Computed values

Task: estimate the DFT (r2SCAN) result for ScMnB4 (P6/mmm, No. 191).
Answer: unscreened free-carrier plasma energy ħω_p 4.77 eV, smallest principal value of unscreened ħω_p 4.37 eV, lowest plasmon energy ħω_pl 21.98 eV, percentage of solar radiation absorbed by an opaque slab 47 %, T_lum (film thickness 10 nm) 28 % and width of the energy range where the principal components of Re ε differ in sign 0.00 eV

Task: estimate the DFT (r2SCAN) result for Mg3PdAg2 (P-3m1, No. 164).
Answer: unscreened plasma frequency 7.80 eV, root-mean-square Fermi velocity 11.4 ×10⁵ m/s, λ × ρ0 9.49 ×10⁻¹⁶ Ω m², lowest Drude plasma frequency 7.61 eV, ωp,max 7.89 eV and resistivity–mean free path product along the best axis 9.27 ×10⁻¹⁶ Ω m²